| Compound | Functional | Remark | Result |
|---|---|---|---|
| cubic CoSi2 (111) with a cubic Co2MnSi (111) overlayer | r²SCAN+rVV10 | - | work of separation 6.42 J m-2; minimum atom–atom distance between film and substrate 2.28 Å; contact potential difference -1.67 eV |
| hexagonal AlN (10-10) with a tetragonal Ca2ZnN2 (110) overlayer | r²SCAN+rVV10 | - | work of separation 1.36 J m-2; minimum atom–atom distance between film and substrate 2.12 Å; interface dipole potential step ΔV -2.29 eV |
| tetragonal Pb2ZrTiO6 (110) [perovskite (100)] with a rhombohedral Ni3S2 (10-11) overlayer | r²SCAN+rVV10 | this method failed a lab check: work of separation | work of separation 1.12 J m-2 |
| monoclinic GdNbO4 (010) with a tetragonal Hf5Te4 (100) overlayer | r²SCAN+rVV10 | this method failed a lab check: work of separation | work of separation 0.51 J m-2 |
| cubic CdTe (110) with a cubic MgAg (110) overlayer | r²SCAN+rVV10 | this method failed a lab check: work of separation | work of separation 0.96 J m-2 |
| Co-ended FeSi-structured CoSi (111)–Sn (100) interface | r²SCAN+rVV10 | - | work of separation 1.91 J m-2; work of adhesion (limited to the metal's work of cohesion) 1.19 J m-2; contact angle θ 0 °; interface spacing 1.58 Å |
| tetragonal Ca3BN3 (100) with an orthorhombic MoO3 (100) overlayer | r²SCAN+rVV10 | - | work of separation 1.26 J m-2; minimum atom–atom distance between film and substrate 1.36 Å; interface dipole potential step ΔV 4.28 eV |
| Pnma PtSi(100) on P212121 KAs(001) | r²SCAN+rVV10 | this method failed a lab check: work of separation | work of separation 0.93 J m-2 |
| monoclinic Ca3WO6 (010) with a hexagonal Zr5Al3C (10-10) overlayer | r²SCAN+rVV10 | this method failed a lab check: work of separation | work of separation 2.08 J m-2 |
| Cmc21 Ag5SbS4(110) on C2/m ZnV2O6(10-1) | r²SCAN+rVV10 | - | work of separation 0.47 J m-2; minimum atom–atom distance between film and substrate 2.24 Å; interface dipole potential step ΔV -0.43 eV |
| N-ended ε-Fe2N-structured Ta2N (−12−11)–AgMg (110) interface | r²SCAN+rVV10 | - | work of separation 2.02 J m-2; work of adhesion (limited to the metal's work of cohesion) 2.02 J m-2; contact angle θ 32 °; interface spacing 1.59 Å |
| Pmc21 AlInN2(110) [wurtzite (10-10)] on P-3m1 CaMg2N2(10-11) | r²SCAN+rVV10 | - | work of separation 1.47 J m-2; minimum atom–atom distance between film and substrate 2.04 Å; interface dipole potential step ΔV 2.01 eV |
| F-43m ZnSe(100) on Fm-3m CaS(100) | r²SCAN+rVV10 | - | work of separation 0.81 J m-2; minimum atom–atom distance between film and substrate 2.38 Å; interface dipole potential step ΔV 1.30 eV |
| rock salt-structured KCl (110)–Cu (111) interface | r²SCAN+rVV10 | this method failed a lab check: a work of adhesion's change between two substrates | work of separation 0.46 J m-2; work of adhesion (limited to the metal's work of cohesion) 0.46 J m-2; contact angle θ 139 ° |
| tungsten carbide-structured MoC (10−10)–Ag (001) interface | r²SCAN+rVV10 | - | work of separation 2.41 J m-2; work of adhesion (limited to the metal's work of cohesion) 2.41 J m-2; contact angle θ 31 °; interface spacing 2.04 Å |
| cubic CoSi2 (111) with a cubic Ti3AlC (111) overlayer | r²SCAN+rVV10 | - | work of separation 4.03 J m-2; minimum atom–atom distance between film and substrate 2.42 Å; contact potential difference -0.81 eV |